DFT results

intermetallic NiRu2Cu2Al5 (Cm) | PET-OMat-S (machine-learned potential) | G_VRH 57.20 GPa | Young's modulus (Voigt–Reuss–Hill average) 150.5 GPa | maximum zone-centre vibrational frequency of the computational cell 373.4 cm^-1 | Poisson's ratio (Voigt–Reuss–Hill average) 0.316 | polycrystalline longitudinal sound velocity 5.917 km/s | transverse sound velocity vt of the polycrystalline aggregate 3.072 km/s
Ca3Ag3As2Sb (P-62m), (10-10) facet, 12.5 Å thick film | r²SCAN | mean nearest-neighbour distance 2.794 Å | film thickness measured between the outermost atomic centers 11.55 Å | shortest interatomic distance 2.601 Å